1. Sc$_2$NbC$_2$ (C2/c, no. 15): r2SCAN V$_{zz}$(Nb) -11.0 ×10²¹ V/m², niobium electric field gradient (EFG) asymmetry parameter 0.36, unsigned quadrupole coupling constant (QCC) of Nb 85.0 MHz, highest Nb NQR frequency 14.0 MHz, V$_{zz}$(C) 0.92 ×10²¹ V/m², carbon electric field gradient (EFG) asymmetry parameter 0.69
2. Ba2Eu2Sb2O (I4/mmm): r²SCAN+rVV10 V$_{zz}$(Ba) 0.68 ×10²¹ V/m², barium electric field gradient (EFG) asymmetry parameter 0.00, unsigned quadrupole coupling constant (QCC) of Ba 3.86 MHz, highest Ba NQR frequency 1.93 MHz, V$_{zz}$(Eu) -19.3 ×10²¹ V/m², europium electric field gradient (EFG) asymmetry parameter 0.06
3. Cs$_4$AsH (C2/c, no. 15): r²SCAN+rVV10 V$_{zz}$(As) 5.83 ×10²¹ V/m², arsenic electric field gradient (EFG) asymmetry parameter 0.18, unsigned quadrupole coupling constant (QCC) of As 43.8 MHz, highest As NQR frequency 22.0 MHz, V$_{zz}$(H) 0.04 ×10²¹ V/m², hydrogen electric field gradient (EFG) asymmetry parameter 0.32
4. ScZr$_2$Au$_3$ (Cmmm, no. 65): r2SCAN V$_{zz}$(Sc) 1.90 ×10²¹ V/m², scandium electric field gradient (EFG) asymmetry parameter 0.35, unsigned quadrupole coupling constant (QCC) of Sc 10.1 MHz, highest Sc NQR frequency 2.14 MHz
5. ZnAlAsS (R3m, no. 160): r2SCAN V$_{zz}$(Zn) -3.41 ×10²¹ V/m², zinc electric field gradient (EFG) asymmetry parameter 0.00, unsigned quadrupole coupling constant (QCC) of Zn 10.0 MHz, highest Zn NQR frequency 3.01 MHz, V$_{zz}$(Al) 1.39 ×10²¹ V/m², aluminum electric field gradient (EFG) asymmetry parameter 0.00
6. La$_2$Ru$_3$Si$_5$ (P4/mnc, no. 128): r2SCAN V$_{zz}$(La) 6.78 ×10²¹ V/m², lanthanum electric field gradient (EFG) asymmetry parameter 0.24, unsigned quadrupole coupling constant (QCC) of La 33.8 MHz, highest La NQR frequency 7.20 MHz
7. Ca$_2$CuZn (P4/mmm, no. 123): r2SCAN V$_{zz}$(Ca) 0.00 ×10²¹ V/m², V$_{zz}$(Cu) -0.92 ×10²¹ V/m², copper electric field gradient (EFG) asymmetry parameter 0.00, unsigned quadrupole coupling constant (QCC) of Cu 4.91 MHz, highest Cu NQR frequency 2.45 MHz, V$_{zz}$(Zn) 0.28 ×10²¹ V/m²
8. Ta$_3$Al$_3$C (Fd-3m, no. 227): r2SCAN V$_{zz}$(Ta) -34.3 ×10²¹ V/m², tantalum electric field gradient (EFG) asymmetry parameter 0.04, unsigned quadrupole coupling constant (QCC) of Ta 2628 MHz, highest Ta NQR frequency 563 MHz, V$_{zz}$(C) -0.23 ×10²¹ V/m², carbon electric field gradient (EFG) asymmetry parameter 0.00
9. MnSbSe2Br (Pnma): r²SCAN+rVV10 V$_{zz}$(Mn) -1.45 ×10²¹ V/m², manganese electric field gradient (EFG) asymmetry parameter 0.77, unsigned quadrupole coupling constant (QCC) of Mn 11.6 MHz, highest Mn NQR frequency 3.18 MHz, V$_{zz}$(Sb) -17.6 ×10²¹ V/m², antimony electric field gradient (EFG) asymmetry parameter 0.06
10. Cd(HF$_2$)$_2$ (Fddd, no. 70): r2SCAN V$_{zz}$(F) 10.6 ×10²¹ V/m², fluorine electric field gradient (EFG) asymmetry parameter 0.77
11. TaNb$_2$Mo$_5$ (I4/mmm, no. 139): r2SCAN V$_{zz}$(Ta) -4.69 ×10²¹ V/m², tantalum electric field gradient (EFG) asymmetry parameter 0.00, unsigned quadrupole coupling constant (QCC) of Ta 359 MHz, highest Ta NQR frequency 77.0 MHz, V$_{zz}$(Nb) 0.69 ×10²¹ V/m², niobium electric field gradient (EFG) asymmetry parameter 0.00
12. LaAgAl$_4$ (C2/m, no. 12): r2SCAN V$_{zz}$(La) -3.51 ×10²¹ V/m², lanthanum electric field gradient (EFG) asymmetry parameter 0.78, unsigned quadrupole coupling constant (QCC) of La 17.5 MHz, highest La NQR frequency 3.50 MHz, V$_{zz}$(Ag) 3.32 ×10²¹ V/m², silver electric field gradient (EFG) asymmetry parameter 0.56
13. TiNi6Zn5 (P2/m): r2SCAN V$_{zz}$(Ti) -0.67 ×10²¹ V/m², titanium electric field gradient (EFG) asymmetry parameter 0.97, unsigned quadrupole coupling constant (QCC) of Ti 3.99 MHz, highest Ti NQR frequency 0.770 MHz
14. SrSnSb (P4/nmm, no. 129): r²SCAN+rVV10 V$_{zz}$(Sb) 26.0 ×10²¹ V/m², antimony electric field gradient (EFG) asymmetry parameter 0.00, unsigned quadrupole coupling constant (QCC) of Sb 342 MHz, highest Sb NQR frequency 103 MHz
15. Cu$_2$Au$_2$Ga (Cmc2$_1$, no. 36): r2SCAN V$_{zz}$(Ga) 5.02 ×10²¹ V/m², gallium electric field gradient (EFG) asymmetry parameter 0.54, unsigned quadrupole coupling constant (QCC) of Ga 20.8 MHz, highest Ga NQR frequency 10.9 MHz
16. CaCu$_3$Fe$_2$Sb$_2$O$_{12}$ (Pn-3, no. 201): r²SCAN+U V$_{zz}$(Ca) 0.00 ×10²¹ V/m², V$_{zz}$(Cu) -9.75 ×10²¹ V/m², copper electric field gradient (EFG) asymmetry parameter 0.22, unsigned quadrupole coupling constant (QCC) of Cu 51.9 MHz, highest Cu NQR frequency 26.1 MHz, V$_{zz}$(Fe) -0.66 ×10²¹ V/m²
17. Ti$_2$Pd$_3$Sb (C2/m, no. 12): r2SCAN V$_{zz}$(Sb) 22.3 ×10²¹ V/m², antimony electric field gradient (EFG) asymmetry parameter 0.20, unsigned quadrupole coupling constant (QCC) of Sb 293 MHz, highest Sb NQR frequency 87.3 MHz
18. Ni$_4$SnSe$_8$ (F-43m, no. 216): r2SCAN V$_{zz}$(Ni) -0.38 ×10²¹ V/m², nickel electric field gradient (EFG) asymmetry parameter 0.59, unsigned quadrupole coupling constant (QCC) of Ni 1.48 MHz, highest Ni NQR frequency 0.779 MHz, V$_{zz}$(Sn) -0.49 ×10²¹ V/m², tin electric field gradient (EFG) asymmetry parameter 0.00
19. RbP$_2$IO$_8$ (C2/m, no. 12): r2SCAN V$_{zz}$(I) -14.6 ×10²¹ V/m², iodine electric field gradient (EFG) asymmetry parameter 0.13, unsigned quadrupole coupling constant (QCC) of I 242 MHz, highest I NQR frequency 72.4 MHz
20. TiCu$_2$ (I4/mmm, no. 139): r2SCAN V$_{zz}$(Ti) 2.40 ×10²¹ V/m², titanium electric field gradient (EFG) asymmetry parameter 0.00, unsigned quadrupole coupling constant (QCC) of Ti 14.3 MHz, highest Ti NQR frequency 3.07 MHz, V$_{zz}$(Cu) 0.96 ×10²¹ V/m², copper electric field gradient (EFG) asymmetry parameter 0.00
21. BaZn2Bi2 (Pnma): r²SCAN+rVV10 V$_{zz}$(Ba) 2.79 ×10²¹ V/m², barium electric field gradient (EFG) asymmetry parameter 0.51, unsigned quadrupole coupling constant (QCC) of Ba 15.9 MHz, highest Ba NQR frequency 8.30 MHz
22. Na$_2$LaAtO$_6$ (R-3, no. 148): r2SCAN V$_{zz}$(Na) 1.07 ×10²¹ V/m², sodium electric field gradient (EFG) asymmetry parameter 0.00, unsigned quadrupole coupling constant (QCC) of Na 2.68 MHz, highest Na NQR frequency 1.34 MHz, V$_{zz}$(La) 5.16 ×10²¹ V/m², lanthanum electric field gradient (EFG) asymmetry parameter 0.00
23. EuY$_2$Te$_4$ (P2/m, no. 10): r²SCAN+rVV10 V$_{zz}$(Eu) -4.67 ×10²¹ V/m², europium electric field gradient (EFG) asymmetry parameter 0.27, unsigned quadrupole coupling constant (QCC) of Eu 102 MHz, highest Eu NQR frequency 30.2 MHz
24. Ag$_2$MnSnTe$_4$ (I-42m, no. 121): r²SCAN+rVV10 V$_{zz}$(Sn) 1.35 ×10²¹ V/m², tin electric field gradient (EFG) asymmetry parameter 0.12, V$_{zz}$(Te) 43.9 ×10²¹ V/m², tellurium electric field gradient (EFG) asymmetry parameter 0.15